DFT results

r2SCAN predicts that KLiO [P4/nmm] has a formation energy per atom of -1.43 eV atom⁻¹.

r²SCAN+D4 predicts that SbTeCl9 [P63] has a formation energy per atom of -0.84 eV atom⁻¹.

r²SCAN+rVV10 predicts that SnAs [I4mm] has a formation energy per atom of -0.09 eV atom⁻¹.

PBEsol gives NaScIrH6 [F-43m] a formation energy per atom of -0.46 eV atom⁻¹.